DFT results

Compound; System; Method; Shortest bond from adsorbate Cl to surface Ni [Å]
atomic chlorine on the bare Ni(100) surface; coverage of 1.04 nm⁻²; r2SCAN+rVV10; 2.37